compound  space group  system  functional  remark  result
TiNi2Al5  I4/mmm  -  HSE12s  -  electronic density of states near the Fermi level (within about 0.4 eV) 0.242 states/eV per atom
PdSe2  Pa-3  -  N12  -  electronic density of states near the Fermi level (within about 0.4 eV) 0.563 states/eV per atom
tetragonal Mo₂V₅Nb  #139  -  r2SCAN+SOC  -  electronic density of states near the Fermi level (within about 0.4 eV) 1.297 states/eV per atom
orthorhombic VTiO₄  #51  -  GGA-PBEsol  -  electronic density of states near the Fermi level (within about 0.4 eV) 0.410 states/eV per atom; spin polarisation near the Fermi level 81.12 %; maximum spin magnetic moment on a single atom 0.819 μ_B
tetragonal Zn₈Pd  #139  neutral Zn vacancy (V_Zn) (next to 2 Pd and 10 Zn), simulation box of 27 atoms  GGA-PBEsol  -  electronic density of states near the Fermi level (within about 0.4 eV) 0.258 states/eV per atom
tetragonal BiZr₂Sc₂As  #107  -  r2SCAN+SOC  -  electronic density of states near the Fermi level (within about 0.4 eV) 0.831 states/eV per atom
BaTeSe2  P4mm  K substituting for Ba, 1 in 8  GGA-PBEsol  -  electronic density of states near the Fermi level (within about 0.4 eV) 0.267 states/eV per atom
rhombohedral AlRu₂BiO₆  #146  -  GGA-PBEsol  -  electronic density of states near the Fermi level (within about 0.4 eV) 0.542 states/eV per atom; spin polarisation near the Fermi level -43.52 %; maximum spin magnetic moment on a single atom 0.679 μ_B
PdF5  C2/c  neutral H interstitial, 36-atom cell  r2SCAN+rVV10  -  electronic density of states near the Fermi level (within about 0.4 eV) 0.732 states/eV per atom
triclinic Ga₇Pt₄Sr₃  #2  neutral Pt vacancy (V_Pt) (5-fold site), simulation box of 28 atoms  HSE03  -  electronic density of states near the Fermi level (within about 0.4 eV) 0.376 states/eV per atom
cubic Co₇V  #225  -  r2SCAN+rVV10  doubtful  electronic density of states near the Fermi level (within about 0.4 eV) 0.825 states/eV per atom; spin polarisation near the Fermi level -68.14 %; maximum spin magnetic moment on a single atom 2.045 μ_B
Zr5NiSb3  P63/mcm  Co substituting for Ni, 25% Co  LDA  -  electronic density of states near the Fermi level (within about 0.4 eV) 0.700 states/eV per atom
orthorhombic Zn₆AgPt₅  #65  neutral Pt vacancy (V_Pt) (site 1 of 3), simulation box of 36 atoms  r²SCAN  -  electronic density of states near the Fermi level (within about 0.4 eV) 0.234 states/eV per atom
orthorhombic Nb₅Si₂P  #69  P-site Sb (Sb_P), site fraction 1/4  SOGGA  -  electronic density of states near the Fermi level (within about 0.4 eV) 0.534 states/eV per atom
monoclinic ordered Hf₀.₂Ti₀.₈C  #12  neutral Ti vacancy (V_Ti) (site 1 of 2), simulation box of 30 atoms  r²SCAN  -  electronic density of states near the Fermi level (within about 0.4 eV) 0.260 states/eV per atom
monoclinic Nb₃Te₅Se  #8  -  r2SCAN+D3(BJ)-ATM  -  electronic density of states near the Fermi level (within about 0.4 eV) 0.746 states/eV per atom; excess enthalpy over a mechanical mixture of R3m NbSe₂ and R3m NbTe₂ 6.305 meV per atom
orthorhombic PdHf₁₅N₁₆  #42  -  GGA-PBEsol  -  electronic density of states near the Fermi level (within about 0.4 eV) 0.289 states/eV per atom
InB5P3As3  Cm  neutral B vacancy (site 2 of 5), 36-atom cell  HSE  -  electronic density of states near the Fermi level (within about 0.4 eV) 0.073 states/eV per atom
hexagonal In₃Sc₁₀Te₃  #189  In-site Al (Al_In), site fraction 1/6  r²SCAN  -  electronic density of states near the Fermi level (within about 0.4 eV) 0.778 states/eV per atom
trigonal PtHf₆Se₂  #157  Se-site S (S_Se), site fraction 1/12  GGA-PBEsol  -  electronic density of states near the Fermi level (within about 0.4 eV) 0.566 states/eV per atom
rhombohedral Al₃PdCa₂  #166  -  HSE  -  electronic density of states near the Fermi level (within about 0.4 eV) 0.392 states/eV per atom
monoclinic Zn₂LiCu₂Au₄  #12  -  WC  -  electronic density of states near the Fermi level (within about 0.4 eV) 0.265 states/eV per atom
tetragonal Al₂Ag₂La  #129  neutral Ag vacancy (V_Ag) (5-fold site), simulation box of 40 atoms  r²SCAN  -  electronic density of states near the Fermi level (within about 0.4 eV) 0.551 states/eV per atom
L12 SnPt₃  #221  Pt-site Au (Au_Pt), with 16.7% gold  WC  -  electronic density of states near the Fermi level (within about 0.4 eV) 0.460 states/eV per atom
hexagonal PdIr₂W  #187  Pd-site Au (Au_Pd), biaxial ε_∥ = +0.75% on (0001), 25% Au  GGA-PBEsol  -  electronic density of states near the Fermi level (within about 0.4 eV) 0.627 states/eV per atom
hexagonal Pb₃La₅S  #193  neutral N at an interstitial site (Nᵢ), simulation box of 36 atoms  HSE  -  electronic density of states near the Fermi level (within about 0.4 eV) 0.428 states/eV per atom
trigonal Co₁₂WNb₂Ta  #156  Nb-site Hf (Hf_Nb) (site 1 of 2), site fraction 1/6  HSE  -  electronic density of states near the Fermi level (within about 0.4 eV) 0.439 states/eV per atom
tetragonal ordered La₄As₂.₅P₀.₅  #82  -  LDA  -  electronic density of states near the Fermi level (within about 0.4 eV) 0.868 states/eV per atom
tetragonal AuNi₃La₂As₄  #115  neutral antisite Ni on the Au sublattice (Ni_Au), simulation box of 40 atoms  optB86b-vdW  -  electronic density of states near the Fermi level (within about 0.4 eV) 0.472 states/eV per atom
RuIr3  C2/m  Au substituting for Ir (site 3 of 3), 1 in 24  GGA-PBEsol  -  electronic density of states near the Fermi level (within about 0.4 eV) 0.913 states/eV per atom
rhombohedral Ni₄Ti₃  #148  Ni-site Zr (Zr_Ni) (8-fold site), with 6.25% zirconium  SOGGA11  -  electronic density of states near the Fermi level (within about 0.4 eV) 1.065 states/eV per atom
monoclinic NiPd₃Si₄  #6  -  MGGAC  -  electronic density of states near the Fermi level (within about 0.4 eV) 0.278 states/eV per atom